Calculated properties

Formula  Symmetry  System  Functional  Remark  Result
Ga-doped monoclinic ZrO$_{2}$ (P21/c) with Ga on 12.5% of cation sites and charge-compensating vacancies on 3.12% of O sites  -  zero stress, one Zr$_{28}$Ga$_{4}$O$_{62}$ special quasirandom structure (SQS)  DFT-r2SCAN  not checked against measurements  shortest pseudocubic lattice parameter 5.099 Å; intermediate pseudocubic lattice constant 5.200 Å; longest pseudocubic axis 5.282 Å
α-cristobalite SiO2(101) with 4.9 single silanols per nm²  -  reaction O-H* + RuCp2 → O-Ru(C5H5)* + CpH (first ligand exchange), 1.63 nm² cell  ωB97M-V//r2SCAN+rVV10  not checked against measurements  binding energy before reaction (negative if bound) -0.87 eV; reaction energy after desorption of the gaseous product, relative to the separated reactants 2.25 eV; energy of the separated products relative to the separated reactants, at the best site found 1.91 eV; pre-desorption reaction energy, from separated reactants to adsorbed products 0.61 eV; desorption energy of the volatile product 1.64 eV
SiI$_{2}$CH$_{3}$(a) → CH$_{3}$(a) + SiI$_{2}$(a) at the Si-terminated MoSi$_{2}$(112) surface, tetragonal polymorph  -  -  rev-vdW-DF2  not checked against measurements; a pose with a barely broken bond is lower  reaction energy at infinite separation of the adsorbed species -0.25 eV
corundum (alumina)  -  As substituting for O ($\mathrm{As_{O}}$), charge state +5, off-site As (interstitial–vacancy-like), free-carrier scattering neglected, defect concentration 1×10²⁰ cm⁻³, directionally averaged  r2SCAN + T-matrix and Boltzmann transport  this method missed its lab check on dopants that give free carriers; the defect's scattering is probably a little low  lattice thermal conductivity at 300 K with defect scattering from force-constant changes only 23.5 W m-1 K-1
interstitial N at the Si-terminated CoSi$_{2}$(111)/Si-terminated 3C-SiC(111) coincidence interface  -  A = 1.10 nm² per solute, coincidence lattice of 9:13 surface meshes, azimuthal rotation 13.9°, SiC strained by 1.5% and 1.5%  DFT-PBEsol  not checked against measurements; an idealized interface, with no sites tried inside the SiC  most negative segregation energy from an interstitial site in bulk CoSi$_{2}$ (negative if segregation is favoured) -2.13 eV
one cesium atom on an unsupported, defect-free monolayer of 1T-PtSe$_{2}$  -  transition-state structure for through-plane migration across the sheet  r2SCAN+rVV10  -  d$_{⊥}$ from the sheet mid-plane 0.44 Å; electrons lost by Cs according to Bader charge analysis 0.74 e; Hirshfeld spin moment of Cs 0.03 Bohr magnetons; net magnetic moment (spin) 1 Bohr magnetons; nearest-neighbor Cs–Pt distance 3.10 Å; nearest-neighbor Cs–Se distance 3.13 Å
monoclinic hafnium oxide  P2$_{1}$/c, monoclinic  oxygen divacancy ($\mathrm{Vac_{O}}$–$\mathrm{Vac_{O}}$), charge -1, spin 1/2, on the O site with 4 Hf at a mean 2.20 Å and the O site with 4 Hf at a mean 2.20 Å, about Ci symmetry, nucleus: Hf with 7 O at 2.02 to 2.25 Å, 3.91 Å from the atom with the most spin, mean of 2 alike  PBEsol on HSE06 geometries  -  site spin magnetisation (Voronoi-cell integration) 0.002 electrons
amorphous In-Ga-Zn-O (In:Ga:Zn = 5:1:3)  -  O atom (bonded to 2 In, 1 Ga and 1 Zn; 2.62 Å from the defect) at interstitial H (charge -1; as H on metal; nearest metals In at 1.8 Å, Zn at 1.9 Å, In at 2.3 Å, Ga at 2.5 Å and Zn at 3.4 Å)  DFT-r2SCAN  not checked against measurements; a learned potential made the glass; usually not the lowest form at this charge; without the cell's charged background, about 0.2 eV higher per unit of positive charge; with the core hole its sign may differ  O 1s BE shift (initial state only) vs. mean O BE of the defect-free film 0.10 eV; change in the atom's initial-state O 1s binding energy on introducing the defect -0.32 eV